| Formula | System | Functional | Remark | ⁶⁷Zn quadrupole coupling constant (C_Q) [MHz] | Electric field gradient asymmetry parameter |
|---|---|---|---|---|---|
| a-In-Zn-O (cation ratio In:Zn = 1:1) | Zn atom (bonded to 4 O at 1.88 to 2.14 Å), pristine, quenched model 5 | r2SCAN | such values missed their lab check; a learned potential made the glass | 26.4 | 0.68 |
| amorphous indium gallium zinc oxide with an atomic ratio of In:Ga:Zn = 1:3:6 | Zn atom (bonded to 4 O; 3.08 Å from the defect) at interstitial H (charge -1; as H on metal; nearest metals Zn at 1.7 Å, Zn at 1.7 Å, Zn at 3.1 Å, Zn at 3.1 Å and Zn at 3.3 Å) | r2SCAN | such values missed their lab check; a learned potential made the glass; usually not the lowest form at this charge | -28.5 | 0.83 |